DFT results

r²SCAN molecular dynamics gives the recoil ejection of O from the surface of initially bare Ru(10-10), then modified (added O: 8.7 per nm²) (kick along the outward normal to the O atom, which has 3 O-Ru bonds to the surface and is outermost, 0.92 nm² cell at 0 K, one trajectory after a recoil of 6.022 eV) a magnetization integrated over the atomic spheres of the O at 6.59 fs of 0.00 μB, a magnetization integrated over the atomic spheres of the O at 14.89 fs of 0.94 μB, a magnetization integrated over the atomic spheres of the O at 25.74 fs of 1.20 μB, a magnetization integrated over the atomic spheres of the O at 39.44 fs of 1.35 μB and a magnetization integrated over the atomic spheres of the O at 61.82 fs of 1.46 μB.